Simulation summary

| Crystal | Symmetry | Method | Remark | ΔE$_{mix}$ vs. Fm$\bar{3}$m Ir and Fm$\bar{3}$m Ni [meV atom⁻¹] |
|---|---|---|---|---|
| NiIr3 | Pm-3m | WC | doubtful: it includes the strain energy of another functional's geometry | 101.6 |